According to r2SCAN, Ba₂Al₂O₅ (Imma, orthorhombic) has an average QTAIM atomic volume of Ba of 21.4 Å3, an average QTAIM atomic volume of Al of 3.7 Å3 and an average QTAIM atomic volume of O of 14.4 Å3.

According to r²SCAN+rVV10, La₈InBi₅ (I4̄, tetragonal) has an average QTAIM atomic volume of La of 26.8 Å3, an average QTAIM atomic volume of In of 42.4 Å3 and an average QTAIM atomic volume of Bi of 44.2 Å3.